Calculated properties

| formula | case | functional | remark | result |
|---|---|---|---|---|
| a-SiN:H with 20 at.% H (Si44N62H26 model) | reaction Si-H + HF → Si-F + H2 of one molecule with one Si-H bond, at one 1.47 Å bond picked as typical, with the attacked Si bonded to H at 1.47, N at 1.72, N at 1.75 and N at 1.85 Å, and the leaving H to 1 Si, before the molecule comes | r2SCAN+rVV10 | the glass is a bond-switching model | Bader charge on the attacked Si atom 2.96 e; Bader charge of the leaving hydrogen -0.66 e |
| amorphous organosilicate dielectric (SiCOH) averaging 0.67 methyl groups per silicon atom (simulated as Si27C18O45H54) | reaction Si-CH3 + CH3OH → Si-OCH3 + CH4 of one molecule with one Si-CH3 bond, unreacted molecule beside one 1.83 Å bond chosen for a low-energy saddle point, where the attacked Si has 3 O and 1 C neighbours and the leaving C has 3 H and 1 Si, its other bonds lying at 111°, 111° and 111° to this one | r2SCAN+rVV10 | the glass is a bond-switching model | Bader charge on the attacked Si atom 3.16 e; Bader charge of the leaving carbon -0.78 e; Bader charge of the molecule-derived O -1.18 e; net Bader charge on the transferring H 0.62 e |
| a-SiCN:H with 39 at.% H (modeled as Si36N22C28H54) | reaction Si-N + HCl → Si-Cl + H-N of one molecule with one Si-N bond, at one 1.77 Å bond picked as typical, with the attacked Si bonded to 1 N and 3 C, and the leaving N to 3 Si at angles of 113° and 119° to the bond, before the molecule comes | r2SCAN+rVV10 | the glass is a bond-switching model | Bader charge on the attacked Si atom 2.87 e; Bader charge of the leaving nitrogen -2.33 e |
| amorphous silicon oxyfluoride (SiOF) whose F atomic fraction is 7% (represented by Si36F8O68) | reaction Si-F + HF → Si-F + HF of one molecule with one Si-F bond, at one 1.58 Å bond picked for a low transition state, with the attacked Si bonded to F at 1.58, O at 1.60, O at 1.61 and O at 1.61 Å, and the leaving F to Si at 1.58 Å, the 2nd of 2 such, with the molecule beside it, before it reacts | r2SCAN+rVV10 | the glass is a bond-switching model | Bader charge on the attacked Si atom 3.28 e; Bader charge of the leaving fluorine -0.85 e; Bader charge of the molecule-derived F -0.78 e; net Bader charge on the transferring H 0.76 e |